{"formula": "Cr23C6", "sg": "Fm-3m", "case": "Ca incorporated on the Cr sublattice (12-fold site), on 1 of 23 sublattice sites", "xc": "DFT (LDA)", "remark": "doubtful: it includes the strain energy of another functional's geometry", "substitution energy E_sub [eV]": 2.60}
{"formula": "Ga6P2As3Sb", "sg": "Pmm2", "case": "In incorporated on the Ga sublattice (site 1 of 4), on 1 of 12 sublattice sites", "xc": "DFT-r2SCAN", "substitution energy E_sub [eV]": 0.33}
{"formula": "BaMgAuGa2(100) slab", "sg": "Imm2", "case": "film 4.5 angstroms in thickness", "xc": "r²SCAN+SOC", "electron work function [eV]": 2.51}
{"formula": "chalcopyrite silver aluminium sulfide", "case": "Ru incorporated on the Al sublattice, on 1 of 10 sublattice sites", "xc": "r²SCAN+D3(BJ)-ATM", "calculated E_LUMO − E_HOMO [eV]": 0.329}
{"formula": "CaCoF4", "sg": "I41/a", "xc": "DFT-HSE06", "volume per atom [Å3/atom]": 12.9}
{"formula": "Sr2CaCu2", "sg": "P4/mbm", "case": "neutral Sr antisite on the Ca site, 30-atom simulation cell", "xc": "r²SCAN+SOC", "mean density of states in a window of roughly ±0.4 eV centred on EF [states/eV per atom]": 0.627}
{"formula": "Y5Sc3As4P4", "sg": "C2/m", "xc": "DFT-PBEsol", "formation energy per atom [eV per atom]": -1.55}
{"formula": "CuCdGaS3", "sg": "Cm", "case": "O incorporated on the S sublattice (next to 2 Cd, 1 Cu and 1 Ga), on 1 of 18 sublattice sites", "xc": "DFT-HSE06", "calculated maximum bandgap in the neighbourhood of the Fermi energy [eV]": 1.371, "calculated E_LUMO − E_HOMO [eV]": 1.371}
{"formula": "V5Ru2(001) slab", "sg": "C2/m", "case": "film 13.1 angstroms in thickness", "xc": "DFT (LDA)", "remark": "doubtful: it includes the strain energy of another functional's geometry", "E_surf [J/m2]": 3.37}
{"formula": "Ir2Co", "sg": "C2/m", "case": "(100) surface, 14.0 Å film", "xc": "BLYP", "electron work function [eV]": 4.54}
{"formula": "SrSbO2Cl(010) slab", "sg": "P2_1/m", "case": "film 4.2 angstroms in thickness", "xc": "r²SCAN+rVV10", "IP [eV]": 5.87}
{"formula": "Cr3Si-type V3Ni", "xc": "DFT-r2SCAN", "K0 [GPa]": 215}